Computed values

monoclinic Al$_{5}$NiCo (Cm) by DFT (PBE) => N(E) within ~0.2 eV of E$_{F}$ 0.519 states/eV per atom